DFT results

[r2SCAN+rVV10] a free-standing (101) film of 8 cation layers cut from polar orthorhombic (Pca21) ZrO2, polar axis c, bare (remark: not checked against measurements; includes the effect of the field from its faces' net charge; it may have no barrier to the lower form; only metastable): half the slab's total excess 2D stress along the 5.06 Å lattice vector (tensile positive) = -2.91 N/m, surface excess stress per side of the slab, at right angles to the 5.06 Å cell axis (negative if compressive) = 1.81 N/m, absolute off-diagonal in-plane component of the excess stress tensor per face, with one axis along the 5.06 Å cell edge = 0.02 N/m
[r2SCAN+rVV10] t-Hf₀.₅Zr₀.₅O₂ (110) slab in vacuum (P42/nmc, 3 cation layers), indexed on a 3.6 × 3.6 × 5.2 Å cell, Hf and Zr in alternate planes, bare (remark: not checked against measurements; the film left that phase as it relaxed, and what it became depends on the search): half the slab's total excess 2D stress along the 5.06 Å lattice vector (tensile positive) = 0.72 N/m, surface excess stress per side of the slab, at right angles to the 5.06 Å cell axis (negative if compressive) = 1.60 N/m, absolute off-diagonal in-plane component of the excess stress tensor per face, with one axis along the 5.06 Å cell edge = 0.03 N/m